Simulation summary

Within MACE-MPA-0 (machine-learned potential), cubic AsU (space group Pm-3m) is found to have a longitudinal sound speed in the polycrystalline material of 3.386 km/s, a polycrystalline shear wave velocity of 1.500 km/s and an elastic Debye temperature θ<sub>D</sub> of 181.9 K.
Within TM, Ta5Nb3N8 (space group Amm2) is found to have an average DOS within approximately ±0.4 eV of the Fermi level of 0.180 states/eV per atom.